At the MEAM (force field) level, PtFe15 (space group Pm-3m) (uniaxial strain ∥ [001]: -1%) shows a strain energy Es of 0.620 meV/atom and a σ_uniaxial (tensile > 0) of -1.680 GPa.